First-principles data

Q: What does DFT (PBEsol) give for the Zr_W defect in TaWMoN3 in P3m1 (substituted fraction x = 1/4)?
A: The unit cell dimension a is 2.900 Å, the cell parameter along the c axis is 8.547 Å, the average of the 6 shortest interatomic distances from the doping site is 2.240 Å and the relative change in mean atomic volume is 1.309 %.

Task: estimate the PBE+D3 result for Pb substituting for Al in InAlO3 in R3c (1 in 8).
Answer: total spin moment per cell 0.926 μ_B and highest spin magnetic moment among all atomic sites 0.435 μ_B

Q: What does DFT (PBEsol) give for the BaMoS4(001) surface in I41/a (film 16.2 angstroms in thickness)?
A: The IP is 5.7 eV.

Task: estimate the PW91 result for the rutile zinc(II) fluoride(001) surface (film 7.9 angstroms in thickness).
Answer: calculated energy gap 3.5 eV
Experimentally, bulk ZnF2 (P42/mnm) has a band gap of 7.0 eV.

Q: What does r2SCAN meta-GGA give for BaSrZrTiO6 in F-43m?
A: The bulk elastic modulus is 175 GPa.

Q: What does DFT (PBE) give for the V_Ba⁰ defect in BaPt2S3 in P41212 (pure-element reservoirs, 24-atom supercell)?
A: The energy of formation is 5.2 eV.

Task: estimate the PET-OMat-S (machine-learned potential) result for NiFePdCo in P31m.
Answer: G_H 73.71 GPa, Young's modulus (Voigt–Reuss–Hill average) 170.1 GPa, ω_max(Γ) of the simulation cell 272.0 1/cm and energy relative to the composition-weighted average of NiFe2Co and NiPd2Co in their P-6m2 forms -31.37 meV/atom

Task: estimate the optB88-vdW result for the Cd_Ge⁰ defect in Cd2GeSiO6 in R3 (simulation box of 40 atoms).
Answer: calculated width of the largest electronic gap close to E_F 1.398 eV and calculated ε(lowest unoccupied) − ε(highest occupied) 0.383 eV

Task: estimate the r2SCAN meta-GGA result for P substituting for O (site 3 of 3) in BaSrTi2O6 in Amm2 (16.7% P).
Answer: calculated width of the largest electronic gap close to E_F 1.244 eV and calculated ε(lowest unoccupied) − ε(highest occupied) 0.000 eV
Experimentally, Ba0.5Sr0.5TiO3 (alloy, Pm-3m) has an optical gap of 3.05 eV (film, spin-coated at 5500 rpm on Si(100), annealed 850 C, reflectance Tauc plot).

Task: estimate the DFT-LDA result for Ga3P2Sb in P3m1.
Answer: D(E) averaged from about 0.4 eV below to about 0.4 eV above E_F 0.055 states/eV per atom

Task: estimate the DFT (PBE) result for wurtzite cadmium(II) sulfide in P63mc.
Answer: formation energy from the elements -0.6 eV per atom
Experimentally, it has a formation enthalpy of -161.9 kJ/mol (single crystal, 298 K).

Q: What does DFT-LDA give for CsTlSnCl6 in F-43m?
A: The calculated energy gap is 2.4 eV.

Task: estimate the HSE06 hybrid DFT result for the P_O defect (1-fold site) in Pb2CuTeO6 in I4/m (substituted fraction x = 1/30).
Answer: calculated ε(lowest unoccupied) − ε(highest occupied) 0.951 eV, total spin moment per cell 6 μ_B and highest spin magnetic moment among all atomic sites 0.757 μ_B

Q: What does r2SCAN+D3(BJ) give for HfPtS2Se2 in Pm?
A: The formation energy from the elements is -1.0 eV per atom.

Task: estimate the MACE-MPA-0+D3(BJ) (machine-learned potential) result for Li2NbBiO6 in R-3.
Answer: elastic constant C44 81.47 GPa, VRH Poisson's ratio 0.269, isotropic aggregate V_P 6.096 km/s, isotropic aggregate V_S 3.428 km/s and elastic-constant Debye temperature T_D 501.4 K

Q: What does optB88-vdW give for the H_i⁰ defect in YTiGe in P4/nmm (pure-element reservoirs, 24-atom supercell) (remark: doubtful: it includes the strain energy of another functional's geometry)?
A: The energy of formation is -1.0 eV.